With transition-state theory on HSE06-D3(BJ)//r2SCAN+rVV10, we obtain for the reaction O-H* + HfCl4 → O-HfCl3* + HCl at a full inhibitor layer of CF3C2H4SH (bound by CF3C2H4SH + OH* → C3H4SF3* + H2O; 3.3 per nm²) on amorphous HfO2 with 6.7×10¹⁴ OH/cm² (1.19 nm² cell, gas at 10 Pa) (remark: not checked against measurements; an unconfirmed saddle; one patch of a glass that a learned potential made; with estimated vibrations) a log10 of the rate constant of the reaction from the adsorbed state in s⁻¹ (250 °C) of 9.4, a log10 of the reverse rate constant in s⁻¹ (250 °C) of 10.7 and a log10 of the reaction probability per collision (250 °C) of 0.0.

Calculations on the reaction O-H* + HfCl4 → O-HfCl3* + HCl on dried a-SiO2 with strained, exposed Si sites and 1.4 free OH/nm² (1.45 nm² cell, gas at 10 Pa) with transition-state theory on optB88-vdW//r2SCAN+rVV10 (remark: r2SCAN+rVV10 missed its lab check on sticking probabilities; a lower path may exist; one patch of a glass that a learned potential made; the slab has a lower form; with estimated vibrations) yield a log10 of the rate constant of the reaction from the adsorbed state in s⁻¹ (250 °C) of 5.5.